Computed values

Calculations on scission of surface-bound Ru(CH2CHCHCH2)(CO)3 into surface-bound Ru(CO)3 and CH2CHCHCH2 on Ru(0001) with rev-vdW-DF2 yield a Ru-C distance in the transition state (breaking bond) of 2.33 Å, a magnitude of the transition state's imaginary frequency (rigid slab) of 128 cm-1, a net Bader charge on the adsorbate in the transition state of -1.19 e and a zero-point correction to the forward barrier of -0.02 eV.